formula	case	theory	remark	shortest bond from adsorbate Hf to surface F [Å]	largest change in Hf-Cl bond length on adsorption [Å]
HfCl4 adsorbed on Si(100)-(2×1), with one F on each dimer atom	coverage 0.85 per nm², intact	r²SCAN+rVV10	at best metastable, as a reacted form is lower in r2SCAN+rVV10	2.49	0.039
HfCl₄* on rutile GeO₂(110) fluorinated with 5.6 on-top and 5.6 bridging F per nm²	associative (non-dissociative) adsorption at 0.93 nm⁻²	r²SCAN+rVV10	-	2.48	0.043